Simulation summary

[DFT (r2SCAN)] As4Cd in P21/c: average distance from Cd to its 6 nearest neighbors = 2.875 Å